Simulation summary

Formula, Case, Functional, Remark, "300 °C reverse rate constant per site at unit coverages, log10(k/s⁻¹)"
reaction CoH(tmeda)Cl* + H* → Co(tmeda)Cl* + H2* on Al/Co-terminated CoAl(110), tmeda: tetramethylethylenediamine, harmonic transition-state theory on optB88-vdW//rev-vdW-DF2, the same calculation in rev-vdW-DF2 missed its lab check on barriers, 7.1